1. RuAgCo in Pmm2: PET-OMat-S (machine-learned potential) G$_{Hill}$ 70.83 GPa, Hill Young's modulus E$_{H}$ 184.2 GPa, ν (Hill average) 0.301, polycrystalline longitudinal sound velocity 4.890 km/s, polycrystalline transverse sound velocity 2.611 km/s, elastic-constant Debye temperature T$_{D}$ 358.0 K